DFT results

compound  symmetry  method  bulk layer spacing d [Å]  closest atomic contact between neighboring layers [Å]
Pd(AsF6)Br  P1  r2SCAN+rVV10  4.19  2.69
Zn2(SeO3)Cl2  P21/c  r2SCAN+rVV10  7.47  3.44
Tm(NO3)3  P21/c  r2SCAN+rVV10  10.81  2.87
Au2O(TeO3)2  Pba2  r2SCAN+rVV10  3.97  2.79
Tb2S2IBr  Pmm2  r2SCAN+rVV10  8.58  4.02